| Crystal | System | Functional | Remark | Result |
|---|---|---|---|---|
| (111) facet of Y2O3 in the bixbyite structure, hydroxylated to 3.1 bridging OH per nm² | surface O atom (bonded to 3 Y, and to Hf of the adsorbate; 0.6 Å below the adsorbate-free surface's top heavy atom; one of 3 alike) beside reacted HfCl4 (split into Cl3Hf (on O and Y) and Cl (on Y)), adsorbate coverage of 0.52 per nm² | PBEsol ΔSCF on r2SCAN+rVV10 geometries | its lab check passed, but had no case like this; other products may be lower | O 1s binding energy (referenced to the vacuum level of the adsorbate-free surface, calibrated to one measured line) 533.75 eV; O 1s CLS relative to the substrate component 0.60 eV |
| α-cristobalite SiO2(101) slab with single (Q3) silanols at a coverage of 4.9 nm⁻² | surface O atom (bonded to Si, and to Si of the adsorbate; 0.3 Å below the adsorbate-free surface's top heavy atom) beside the adsorbed product of the step O-SiHMe(OEt)* + O3 → O-SiH(OEt)(OOOMe)* (earlier: SiHMe(OEt)2 binds at O-H and loses OEt as EtOH), adsorbate coverage of 0.61 per nm² | PBEsol ΔSCF on r2SCAN+rVV10 geometries | its lab check passed, but had no case like this; the product may have lower forms | O 1s binding energy (referenced to the vacuum level of the adsorbate-free surface, calibrated to one measured line) 537.97 eV; O 1s CLS relative to the substrate component 0.03 eV |
| hydroxylated m-HfO2(-111) slab with 2.3 singly coordinated and 2.3 bridge-bonded OH groups per nm² of surface | O atom (in C8H20N2OTa; bonded to H and Ta, and to Hf of the surface) of the adsorbed product of the step O-Ta(NtBu)(NEt2)2* + H2O → O-Ta(NtBu)(NEt2)(OH)* + HNEt2 (earlier: Ta(NtBu)(NEt2)3 binds at O-H and loses NEt2 as HNEt2), adsorbate coverage of 0.76 per nm² | PBEsol ΔSCF on r2SCAN+rVV10 geometries | its lab check passed, but had no case like this; the product may have lower forms | O 1s binding energy (referenced to the vacuum level of the adsorbate-free surface, calibrated to one measured line) 537.16 eV; O 1s CLS relative to the substrate component 1.81 eV |
| bare θ-TaN(0001), ending in Ta | O atom (in C3H7O; bonded to C, and to 3 Ta of the surface) of reacted iPrOH (split into C3H7O (on Ta) and H (on Ta)), adsorbate coverage of 1.12 per nm² | r2SCAN ΔSCF on r2SCAN+rVV10 geometries | its lab check passed, but had no case like this; the surface is metastable, as it has a lower form; other products may be lower | BE(O 1s) relative to the Fermi edge with single-line experimental calibration 532.45 eV |